DFT results

orthorhombic Sn5Pt3Y2 (No. 72)
functional: r²SCAN
states at the Fermi level: 0.32 per eV per atom

triclinic Pt5Pd2Co2 (No. 2)
functional: r²SCAN
states at the Fermi level: 0.83 per eV per atom

tetragonal Ni8P (No. 139)
functional: r²SCAN
states at the Fermi level: 0.82 per eV per atom

tetragonal ordered MgZr0.5Ti0.5 (No. 99)
functional: r²SCAN
states at the Fermi level: 0.54 per eV per atom

monoclinic Ta2HfScC4 (No. 10)
functional: r²SCAN
states at the Fermi level: 0.19 per eV per atom

Ta3NiB3 (Cmcm)
functional: r²SCAN
states at the Fermi level: 0.47 per eV per atom

orthorhombic Sn2Rh3La (No. 74)
functional: r²SCAN
states at the Fermi level: 0.18 per eV per atom

tetragonal Y2CaGe2 (No. 127)
functional: r²SCAN
states at the Fermi level: 0.30 per eV per atom

tetragonal ordered SrMg0.5Zn1.5Ge2 (No. 115)
functional: r²SCAN
states at the Fermi level: 0.24 per eV per atom

rhombohedral Cu3Fe (No. 166)
functional: r²SCAN
states at the Fermi level: 0.45 per eV per atom

hexagonal Al3Cu2NiSc3 (No. 189)
functional: r²SCAN
states at the Fermi level: 0.52 per eV per atom

tetragonal Pt3PdLa2P4 (No. 115)
functional: r²SCAN
states at the Fermi level: 0.26 per eV per atom

tetragonal Au4Sc (No. 87)
functional: r²SCAN
states at the Fermi level: 0.29 per eV per atom

cubic InAgMgLa (No. 216)
functional: r²SCAN
states at the Fermi level: 0.41 per eV per atom

WNi6Ir (Fmmm)
functional: r²SCAN
states at the Fermi level: 0.88 per eV per atom

cubic SnV4Nb (No. 216)
functional: r²SCAN
states at the Fermi level: 1.43 per eV per atom

LaPdAuAl2 (P4/nmm)
functional: r²SCAN
states at the Fermi level: 0.55 per eV per atom

hexagonal CuCo4La (No. 187)
functional: r²SCAN
states at the Fermi level: 0.73 per eV per atom

orthorhombic Fe11CrLa (No. 44)
functional: r²SCAN
states at the Fermi level: 0.62 per eV per atom

monoclinic Sc4SbPSe2 (No. 10)
functional: r²SCAN
states at the Fermi level: 0.46 per eV per atom

orthorhombic RhNb5Ta6 (No. 71)
functional: r²SCAN
states at the Fermi level: 0.93 per eV per atom

La5Sb3 (P63/mcm)
functional: r²SCAN+rVV10
states at the Fermi level: 0.81 per eV per atom

Zr2AuGa (P4/mmm)
functional: r²SCAN
states at the Fermi level: 0.84 per eV per atom

hexagonal Co6LaGe4 (No. 187)
functional: r²SCAN
states at the Fermi level: 0.46 per eV per atom